Calculated properties

Crystal & Case & Method & Remark & Result \\
\hline
amorphous indium-gallium oxide (3:1 In:Ga) & In atom (neighbours O at 2.06, 2.11, 2.18, 2.26, 2.31 and 2.57 Å; nearest metal In at 3.08 Å; 4.98 Å from the defect) at an O vacancy (charge +1; the missing O was bonded to 1 In and 2 Ga; nearest metals Ga at 1.7 Å, Ga at 2.2 Å, In at 2.2 Å, In at 3.2 Å and Ga at 3.2 Å) & LAK on r²SCAN geometries & a learned potential made the glass; this form is never the stable one in HSE06 & s-channel spin population in the atom's projector augmented-wave sphere 0.003 electrons; p-projected spin density integrated over the atomic PAW sphere 0.002 electrons; d-orbital spin population in the atom's PAW sphere 0.000 electrons \\
Ca:Hf$_{0.5}$Zr$_{0.5}$O$_{2}$ in the antipolar Pbca phase, 3.12 cation% Ca, with compensating V_O on 1.56% of O sites & epitaxially strained to the (111) plane of the polar phase at +1% biaxial strain, in its own lowest-energy orientation, single Zr$_{16}$Hf$_{15}$CaO$_{63}$ SQS & r²SCAN+rVV10 & - & effective coordination number of O 3.4; average first-shell bond length of O 2.147 Å \\
amorphous In-Ga-Zn oxide (In:Ga:Zn = 1:2:1) & In atom (bonded to 5 O at 2.03 to 2.26 Å), defect-free, quenched sample 4 & LAK on r²SCAN geometries & such values missed their lab check, which had only other elements; a learned potential made the glass; the sign means little, as η is near 1 & ¹¹⁵In C_Q 183 MHz \\
crystalline germanium (Fd-3m) with 3.4×10²⁰ cm⁻³ of indium impurities occupying 0.781% of the lattice sites & periodic dopants in the neutral charge state, undoped r2SCAN lattice vectors, spin-orbit effects omitted, bottom of the conduction band taken at L & LAK on r²SCAN geometries & not checked against measurements & distance of the Fermi level below the top of the valence band when as many holes are added to the undoped host's rigid bands 0.209 eV; rigid-band density of states at the Fermi level of the undoped host at the same hole concentration 2.6e+21 per eV per cm³ \\
the reaction N2* → 2 N* on Ru(0001) precovered with 9.8 NH per nm² & 1.02 nm² cell & optB88-vdW//rev-vdW-DF2 & the same calculation in rev-vdW-DF2 missed its lab check on clean surfaces' barriers; the layer rearranges into a higher form than its reference, and a lower one may exist; the barrier may be too high, as the path starts above the reactants' lowest state & activation barrier relative to the adsorbed reactant 2.57 eV \\
CH$_{2}$NH$_{2}$ on the Si-terminated (110) surface of Mo$_{3}$Si & - & rev-vdW-DF2 & this method missed its lab check & E$_{form}$ (ref. CH$_{4}$(g), NH$_{3}$(g), H$_{2}$(g)) 0.24 eV \\
gaseous GeFCl3 & name: trichlorofluorogermane & ωB97X-D3(BJ) & - & net atomic charge of germanium in the Hirshfeld scheme 0.49 e; net atomic charge of fluorine in the Hirshfeld scheme -0.21 e; q$_{Hirshfeld}$ per Cl atom -0.09 e \\
isolated neutral Sc–Os atom pair & lowest-lying state found, rV(r)/(Z_1Z_2) in atomic units & scalar-relativistic r²SCAN & not checked against measurements; lacks spin-orbit coupling, which matters here & screening function at r = 1.6 Å 9.67e-06; screening function at r = 1.8 Å -0.000256; screening function at r = 2 Å -0.000386 \\
the gas-phase dissociative electron attachment e⁻ + AlCl2(OPh) → AlCl2⁻ + OPh & - & ωB97M-V//ωB97X-D3(BJ) & not checked against measurements & thermochemical threshold E$_{th}$(0 K) 1.71 eV \\
wurtzite gallium nitride & substitutional zirconium on the gallium site, charge +1, atom: N with 4 Ga at 1.96 to 1.99 Å, 3.1 Å from the defect & r2SCAN & - & net Bader charge on N in the ground state -1.63 e; shift in the QTAIM atomic charge of N from its value in the defect-free crystal -0.02 e \\
clean (100)-oriented TiN surface & reaction [C6H18NSi2]* + MoO2Cl2 → Cl* + [C6H18NSi2]MoO2Cl* at a full inhibitor layer of hexamethyldisilazane (bound by SiMe3(NHSiMe3) → Si2C6H18N* + ½ H2; 1.7 per nm²), 1.78 nm² of surface per supercell & optB88-vdW//r²SCAN+rVV10 & not checked against measurements; in the adsorbed product the ligand only bridges to the surface; its electronic state is in doubt & ΔE$_{r}$ for forming the adsorbed products from the non-interacting reactants -2.59 eV \\
Pca2_1 ZrO$_{2}$:(La,Gd) with 3.12% La and 3.12% Gd on the cation sublattice and 1.56% charge-compensating V_O on the O sublattice & at zero stress, single quasirandom Zr$_{30}$LaGdO$_{63}$ supercell without domain walls, tensor axes: 1 long axis, 3 along P (P = 0 in fluorite) & HSE06 & not checked against measurements & d33 -1.9 pm/V; d31 -3.7 pm/V; d32 -3.2 pm/V; d15 -4.2 pm/V; d24 7.2 pm/V; substrate-clamped piezoelectric response d33,f along c -3.94 pm/V \\